DFT-HSE06 gives the N–S complex (N_O–S_O) in β-gallium oxide (most stable configuration of each charge state) (remark: not checked against measurements) a trace of the relaxation volume tensor for q = +3, EF at the VBM of 14.6 Å3, a defect relaxation volume in charge state +3 at EF = E_CBM of 36.9 Å3, a strain derivative of the defect formation energy, dE_f/dε, for biaxial tension in the (001) plane, q = +3, EF at the VBM of -92 meV/% and a formation energy change per unit tensile strain under [100] uniaxial stress, q = +3, EF at the valence band maximum of 19 meV/%.
DFT-HSE06 predicts that N replacing O, plus added F, near the interface of an amorphous Al₂O₃ layer on amorphous InGaZnO₄ (6.5 Å into the a-InGaZnO₄ from interface 1) (remark: one site in one model; includes a wider rearrangement of the stack; its depth differs with its charge; not checked against measurements) has a F binding energy at fixed charge state q = +1 (free-atom reference, positive = bound) of 3.94 eV, a F binding energy at fixed charge state q = 0 (free-atom reference, positive = bound) of 4.35 eV and a detachment energy of fluorine as a free atom when the Fermi level lies at the conduction band edge of amorphous InGaZnO₄ of 3.80 eV.